Simulation summary

- SrTiF6 [R-3m]: DFT (r2SCAN) volume per atom 12.9 Å³ per atom